First-principles data

Q: What does r2SCAN+U give for Cr2MoO6 [P42/mnm]?
A: The lowest optical phonon frequency at Γ is 105 cm^-1.

Q: What does DFT-r2SCAN give for Rh4Pd4Ge [I4/mmm]?
A: The E_form is -0.05 eV/atom.

Task: estimate the r2SCAN+rVV10 result for NaC6 [P6/mmm, hexagonal].
Answer: atomic volume 10.2 Å3/atom

Q: What does DFT-r2SCAN give for HfNbMoGa2 [Cmmm, orthorhombic]?
A: The net spin moment is 0.00 Bohr magnetons per atom.

Q: What does r2SCAN+rVV10 give for Hf2Te3 [R-3, rhombohedral]?
A: The degree of current spin polarization (negative when minority-spin dominated) is 0.00 %, the √⟨v_F²⟩ is 4.59 10⁵ m/s, the minimum plasma frequency over all directions is 0.78 eV, the resistivity scaling figure of merit ρ_0 × λ is 32.0 10⁻¹⁶ Ω m², the product of bulk resistivity and mean free path along the most favourable axis is 22.1 10⁻¹⁶ Ω m² and the ρ_0λ along the worst transport axis is 300.9 10⁻¹⁶ Ω m².

Q: What does DFT-r2SCAN give for BaAl4GeTe8 [C2, monoclinic]?
A: The E_form is -0.70 eV/atom.

Q: What does HSE06, on the structure from r2SCAN+U, of the electrons alone, at long wavelengths give for Cr4Ti5GeO18 [P-1, triclinic]?
A: The index of refraction (n) is 2.302.

Q: What does DFT-r2SCAN give for the (10-1) surface of SiO2 [C2]?
A: The specific surface energy is 1.96 J/m².
Measurements on SiO2 (phase not stated) find a mean surface energy of 0.287 J/m².

Q: What does r2SCAN+rVV10 give for the (100) surface of Ru2ZrGe [Fm-3m]?
A: The specific surface energy is 2.76 J/m².

Task: estimate the DFT-r2SCAN result for La4Ti2W7O27 [P321] (wavelength: 633, thickness: 10).
Answer: smallest principal value of ħω_p 1.37 eV, ratio of the two largest principal plasma energies (smaller/larger) 1, energy width ΔE of the transparent range above the lowest plasmon resonance 1.73 eV, reflectivity at 633 nm 67 %, Q_LSP (−ε′/ε″) at 633 nm 2.27 and CIE 1976 lightness (L*) 56

Q: What does r2SCAN+D4 give for Sb4Te3 [R-3m, rhombohedral]?
A: The D_calc is 6.37 g/cm³, the decomposition energy ΔE_d (compound minus competing phases) is 2 meV atom⁻¹ and the density of states at the Fermi energy is 0.04 per eV per atom.

Q: What does r2SCAN+rVV10 give for the (10-12) surface plane of Ta4C3P [P6_3/mmc, hexagonal]?
A: The workfunction is 3.87 eV.

Task: estimate the DFT-r2SCAN result for Pd5BH4 [I4/m].
Answer: E_form -0.08 eV/atom

Q: What does DFT-HSE06 give for PbTi3O7 [P21/m]?
A: The ε_s is 48.9.

Q: What does Boltzmann equation in PET-MAD, on a structure that the potential relaxed and DFT didn't give for BeZn2GeP2Se2 [P-4m2, tetragonal] (temperature: 300)?
A: The ratio of coherences' conductivity κ_C to total lattice thermal conductivity at 300 K (Boltzmann equation, machine-learned force field) is 0.24 %, the four-phonon scattering fraction for heat-carrying phonons at 300 K (BTE, MLIP) is 7.8 %, the MFP below which phonons contribute 50% of κ_lat at 300 K (ML potential, BTE) is 271.8 nm, the lattice thermal conductivity along the a axis at 300 K from the Boltzmann transport equation with a machine learning interatomic potential is 34.18 W/(m·K), the κ_lat along the b axis at 300 K from the phonon Boltzmann equation with a machine-learned potential is 34.18 W/(m·K) and the c-axis lattice thermal conductivity at 300 K from the Boltzmann transport equation with a machine-learned potential is 21.73 W/(m·K).

Task: estimate the DFT-r2SCAN result for MnFeNi4 [C2/m, monoclinic].
Answer: site magnetic moment (max.) 3.46 Bohr magnetons, net magnetization 1.57 T, absolute DOS spin polarization at E_F 49 % and lowest energy among non-FM spin configurations, referenced to FM 24 meV per magnetic atom